Computed values

r2SCAN run on Sc2IrCrO8 (space group Cmmm), neutral vacant O site (next to 1 Ir and 2 Sc), simulation box of 24 atoms (remark: doubtful) finished: density of states within about 0.4 eV of the Fermi level = 0.259 states/eV per atom, spin polarisation near the Fermi level = 56.35 %, net spin moment of the cell = 4.009 μB, largest spin moment on one atom = 1.780 μB
PBEsol run on In8N5P3 (space group Pm), neutral interstitial H atom, simulation box of 32 atoms finished: density of states within about 0.4 eV of the Fermi level = 0.103 states/eV per atom
r2SCAN run on HfZrNi4 (space group F-43m), neutral antisite Hf on the Zr sublattice, simulation box of 24 atoms finished: density of states within about 0.4 eV of the Fermi level = 0.776 states/eV per atom
PBEsol run on HfTiPd4Al2 (space group P-6m2), Ge dopant on an Al site, 1-in-8 replacement finished: density of states within about 0.4 eV of the Fermi level = 0.579 states/eV per atom
HSE06 run on ScHfCuGa (space group F-43m), neutral antisite Sc on the Cu sublattice, simulation box of 32 atoms finished: density of states within about 0.4 eV of the Fermi level = 0.422 states/eV per atom, spin polarisation near the Fermi level = 6.04 %, net spin moment of the cell = 9.213 μB, largest spin moment on one atom = 0.924 μB
vdW-DF2 run on CaNiSi2 (space group C2/c) finished: density of states within about 0.4 eV of the Fermi level = 0.419 states/eV per atom
r2SCAN run on ZrCu6Ga6 (space group C2/m), neutral Cu vacancy (site 1 of 2), 26-atom cell finished: density of states within about 0.4 eV of the Fermi level = 0.274 states/eV per atom
TASK run on ThIrSi3 (space group I4mm), neutral Th vacancy, 25-atom cell finished: density of states within about 0.4 eV of the Fermi level = 0.288 states/eV per atom
r2SCAN run on Y6ZnTe3S2 (space group C2/m), P substituting for Te (site 1 of 2), 1 in 9 finished: density of states within about 0.4 eV of the Fermi level = 0.381 states/eV per atom
PBEsol run on TiO (space group P-62m), Li substituting for Ti (3-fold site), 1 in 18 finished: density of states within about 0.4 eV of the Fermi level = 0.237 states/eV per atom
r2SCAN run on Ti2AlC MAX phase, Se dopant on a C site, 1-in-8 replacement finished: density of states within about 0.4 eV of the Fermi level = 0.426 states/eV per atom
GAM run on Y7ScSi8 (space group C2/m), distant pair finished: density of states within about 0.4 eV of the Fermi level = 0.520 states/eV per atom
PBEsol run on Sc2Mn2CoAl (space group C2/m) finished: density of states within about 0.4 eV of the Fermi level = 0.981 states/eV per atom, spin polarisation near the Fermi level = -0.86 %, largest spin moment on one atom = 0.892 μB, energy of mixing from Sc2Mn3Al and Sc2Co3Al in the R-3m structure = 13.67 meV/atom
r2SCAN run on NbBC (space group P-6m2) finished: density of states within about 0.4 eV of the Fermi level = 0.340 states/eV per atom
optB88-vdW run on Sc2Mn2PbSi (space group Imma) finished: density of states within about 0.4 eV of the Fermi level = 0.995 states/eV per atom, spin polarisation near the Fermi level = -11.83 %, largest spin moment on one atom = 2.733 μB
r2SCAN+D3(BJ)-ATM run on Hf2ZrTiN4 (space group R-3m) finished: density of states within about 0.4 eV of the Fermi level = 0.327 states/eV per atom